| compound | space group | functional | result |
|---|---|---|---|
| CsRu<sub>2</sub>As<sub>2</sub> | I4/mmm | r2SCAN | α<sub>sol</sub> (flat surface) 61 %; −ε<sub>1</sub>/ε<sub>2</sub> at 633 nm 0.00; 633 nm reflectivity 38 %; visible light transmittance of a film 10 nm thick 31 %; variation of reflectance R with polarisation at 633 nm 0 points; second-highest principal plasma energy divided by the highest 1 |
| LiHg<sub>2</sub>In<sub>2</sub> | Immm | r2SCAN | α<sub>sol</sub> (flat surface) 18 %; −ε<sub>1</sub>/ε<sub>2</sub> at 300 nm 2.87; 300 nm reflectivity 81 %; visible light transmittance of a film 10 nm thick 15 %; variation of reflectance R with polarisation at 300 nm 8 points; second-highest principal plasma energy divided by the highest 0.96 |
| Ca2MgAl3 | P63/mmc | r2SCAN | α<sub>sol</sub> (flat surface) 33 %; −ε<sub>1</sub>/ε<sub>2</sub> at 300 nm 0.78; 300 nm reflectivity 57 %; visible light transmittance of a film 10 nm thick 24 %; variation of reflectance R with polarisation at 300 nm 10 points; second-highest principal plasma energy divided by the highest 1 |
| Sr2In | Pnma | r2SCAN | α<sub>sol</sub> (flat surface) 47 %; −ε<sub>1</sub>/ε<sub>2</sub> at 633 nm 0.20; 633 nm reflectivity 54 %; visible light transmittance of a film 10 nm thick 35 %; variation of reflectance R with polarisation at 633 nm 17 points; second-highest principal plasma energy divided by the highest 0.69 |